DFT results

Compound, Case, Theory, Remark, Mean length of the bonds involved in the stretch [Å]
α-cristobalite SiO2(101) with 4.9 single silanols per nm², "band of the Si-O stretch of OH bonded to Si (mixed with the bend of OH bonded to Si; motion of the slab's own bonds; 3 modes per cell) at the reacting site before the step Hf-O-H* + ZrCl4 → Hf-O-ZrCl3* + HCl (earlier: HfCl4 binds at O-H and loses Cl as HCl, then H2O replaces the grafted group's Cl with OH, releasing HCl (three times)), 1.6 nm² cell", DFT-PBEsol, -, 1.628
otherwise hydrogen-terminated Si(110) surface, "band of the Si-C stretch of CH3 bonded to Si (mixed with the wag of SiH2 bonded to C and Si; one mode per cell) at the reacting site after the step SiH3CH3(g) → SiH2CH3* + H* (at two bonded surface atoms (bare Si and bare Si)), cell area 1.3 nm²", DFT-PBEsol, the product may have lower forms, 1.879